formula	symmetry	system	functional	ionization potential (IP) [eV]
CaTiN$_2$(1 1 0)	#122	-	r²SCAN	4.05
Fr$_2$GeO$_3$(1 1 $\bar{1}$)	#12	-	r²SCAN	4.13
LiTi$_2$N$_3$(1 3 1)	#12	-	r²SCAN	4.69
PaCoGe(2 1 1)	#62	NSP calculation	r²SCAN	3.76
Ca3Mg2O2N2	R-3m	(0001) surface	r²SCAN	3.23
Ag2InAlTe4	Pmn21	(010) surface	r²SCAN	5.01
MgBe$_4$Se$_5$(1 2 0)	#82	-	r2SCAN+rVV10	6.26
BeSiS3	C2221	(110) surface	r2SCAN+rVV10	6.50
silicon disulfide(0 0 1)	#137	-	r2SCAN+rVV10	5.88
wurtzite boron arsenide(10$\bar{1}$0)	#186	-	r2SCAN+rVV10	4.83
Pd$_2$Ga$_2$O$_7$(2 0 $\bar{1}$)	#12	-	r²SCAN	6.16
MgSiN2	P41212	(100) surface	r2SCAN+rVV10	5.09
RbSbTeO6	Imma	(011) surface	r²SCAN	5.07
Na$_6$O(PO$_4$)Cl(1 1 0)	#216	-	r2SCAN+rVV10	3.83
beryllium silicate(1 1 0)	#122	-	r²SCAN	8.90
Be2TeSe	I-42d	(102) surface	r2SCAN+rVV10	5.83
ZnGaO(BO$_3$)	#62	(2 1 0) surface plane	r²SCAN	6.46
NaLi2BaYCd2Sb4	P21/m	(101) surface	r²SCAN	3.30
Zr$_2$TiN$_4$(2 0 1)	#62	-	r²SCAN	5.21
Tl$_2$ZrTa$_2$WO$_{11}$(0 1 $\bar{1}$)	#2	-	r²SCAN	6.99
CdGa$_4$As$_4$S(11$\bar{2}$0)	#160	-	r²SCAN	5.34
Rb$_2$WO$_3$(TeO$_3$)	#198	(1 1 0) surface plane	r²SCAN	6.20
NaNiVO$_4$(0001)	#148	-	r²SCAN	5.16
TiTaO$_3$N(1 0 1)	#4	-	r²SCAN	6.21
MgAlSiP$_3$(0 1 0)	#8	-	r²SCAN	5.73
bixbyite-type alumina(1 1 1)	-	-	r²SCAN	7.12
PbPt$_2$S$_3$(0 0 1)	#92	-	r²SCAN	5.43
Ni3MnO4	Cmmm	(201) surface	r2SCAN+U	4.29
Mg2SnGeN4	Pmn21	(010) surface	r²SCAN	4.86
Cs4K2Ti2O7	P21/c	(101) surface	r²SCAN	3.11
magnesium nitride(10$\bar{1}$0)	#194	-	r²SCAN	3.44
CaLaNb$_2$O$_3$N$_3$(0 1 0)	#6	-	r²SCAN	3.98